Crystal	Space group	Case	Method	Density of states within about 0.2 eV of the Fermi energy [states/eV per atom]
Zr₄CN₃ (110) surface	P4/mmm	9.2 Å film	DFT (LDA)	0.297